DFT results

Formula  Space group  System  Theory  Result
Mo5 N6 W1  C2/m  uniaxial strain ∥ [010]: +2%, transverse dimensions constant  PBEsol  density of states within about 0.4 eV of the Fermi level 0.474 states/eV per atom; energy relative to the unstrained cell 7.355 meV/atom; uniaxial stress, positive in tension 11.61 GPa
Al1 C4 Si1 Ti6  P-6m2  ε<sub>biax</sub> = -2.25% in the (0001) plane  PBEsol  density of states within about 0.4 eV of the Fermi level 0.324 states/eV per atom; mean in-plane stress, positive in tension -10.05 GPa